When Sb₂AsPO₁₀ (space group C2, monoclinic) is calculated with PBE+D3, the theoretical min. direct gap is 2.009 eV.

When Sn₃SSeTe (space group P3m1, trigonal) is calculated with LDA, the formation energy from the elements is -0.40 eV atom⁻¹.